First-principles data

Task: estimate the r2SCAN result for Sc substituting for Hf in HfTaB4 [P6/mmm] (1 in 4).
Answer: substitution energy -0.58 eV

Q: What does HSE06 give for the Fe_Al defect (site 1 of 2) in In4Al2P3As3 [P3m1, #156] (1 in 8) (remark: doubtful: it includes the strain energy of another functional's geometry)?
A: The substitution energy is 1.70 eV.

Task: estimate the PBEsol result for the Au_Si defect in B20 cobalt monosilicide (1 in 16) (remark: doubtful).
Answer: substitution energy 3.25 eV

Q: What does vdW-DF3-opt1 give for the Hf_In defect in ZB indium arsenide (1 in 27) (remark: doubtful)?
A: The substitution energy is 0.06 eV.